DFT results

PBEsol run on CdS (Fm-3m), with the lattice vectors of MnS (remark: doubtful) finished: density of states within about 0.2 eV of the Fermi level = 0.061 states/eV per atom
TPSS run on L12-ordered AgCu3, -1% equibiaxial strain in (001) finished: density of states within about 0.2 eV of the Fermi level = 0.275 states/eV per atom, energy relative to the unstrained cell = 2.165 meV/atom, mean in-plane stress, positive in tension = -1.767 GPa